[r²SCAN] tetragonal gallium telluride (Ga8Te) (I4/mmm): net moment = 0.00 μB/atom
[Boltzmann equation in r²SCAN, with Sn's mass set to 72.6] cubic Ru-Sn compound RuSn (P2_13), temperature: 300, grain: 50, mass of: Sn, mass: 72.6: mean lattice thermal conductivity in grains of 50 nm at 300 K by the Boltzmann equation in r2SCAN, with one element's mass changed = 3.37 W/(m K)
[r²SCAN] trigonal Ru-Ir compound RuIr2 (P-3m1): energy of formation = -0.02 eV/atom
[an optimally tuned hybrid (PBE-based)] ZrSnO4 (Cmmm): tuned share of exact exchange at short range = 25.2 %, spread of the Wannier function that it's tuned on = 0.95 Å²
[derived from AMSET without the carriers' screening of phonons (r²SCAN's bands fitted to HSE06's, with spin-orbit coupling), and from the phonons' Boltzmann equation (r²SCAN)] tetragonal Ag4SiO4 (P4_2/n): peak figure of merit with holes at 600 K for the lattice scaled from 300 K = 0.439
[TASK] rhombohedral Mg3Si9B36C (R3m): computed excess of the least direct gap over the band gap in TASK = 0.00 eV
[r²SCAN+U] CuMo2O7 (P2/c): density = 4.00 g/cm³, energy above competing phases = 58 meV/atom
[r²SCAN+U] monoclinic LaCrO4Cl (P2_1/c): shear modulus = 19 GPa, Young's modulus = 50 GPa
[r²SCAN] orthorhombic Y-Co-Cu compound Y4CoCu3 (Pmm2): energy of formation = -0.18 eV/atom
[r²SCAN+rVV10] orthorhombic bismuth rhodium oxide (BiRhO3) (Pnma), (011)-oriented surface: ionization energy = 4.44 eV
[r²SCAN+D4] rhombohedral Sc2SBr2(0001) slab (R-3m): work function = 3.96 eV
[r²SCAN0] rhombohedral zinc aluminum oxide (ZnAl2O4) (R-3): electronic permittivity = 2.63, lowest optical vibration at Γ = 96 cm⁻¹, highest vibration at Γ, with the longitudinal shift = 951 cm⁻¹
[HSEsol] wurtzite ZnS: static permittivity = 8.0; vs measured: ZnS (phase not stated): static permittivity = 8.3 (300 K)
[r²SCAN+rVV10] sulvanite Cu3NbTe4 (P-43m): energy of formation = -0.33 eV/atom
[r²SCAN] Y2SiSe (I41/amd): free path beyond which half of the heat is carried at 300 K by the Boltzmann equation in r2SCAN = 63.4 nm, share of the heat-carrying phonons' scattering that is by four-phonon collisions at 300 K by the Boltzmann equation in r2SCAN = 10.6 %
[r²SCAN+U] CaCu(SeO3)2 (C2/c): shear modulus = 27 GPa, Young's modulus = 71 GPa